Calculated properties

monoclinic Ba2YNpS6 (#14) was studied in r2SCAN+rVV10, where its calculated density equals 4.86 g/cm³.
Within r2SCAN+U, CsPu(PO4)2 (P-3) is found to have an energy above hull (E_hull) of 45 meV/atom and a calculated density of 4.50 g/cm³.
Mn2RuIr (P4/mmm) was studied in DFT (r2SCAN), where its elastic constant C11 equals 345 GPa, its elastic constant C12 equals 114 GPa, its elastic constant C13 equals 169 GPa, its elastic constant C33 equals 275 GPa, its elastic constant C44 equals 187 GPa and its elastic constant C66 equals 164 GPa.
Within hybrid DFT (HSE06), trigonal CsOs(PO4)2 (#147) is found to have a calculated smallest direct gap of 2.45 eV.